First-principles data

Q: What does r2SCAN+rVV10 give for Ba2Rh3Bi5 in Ibam?
A: The Fermi-level density of states is 0.42 per eV per atom.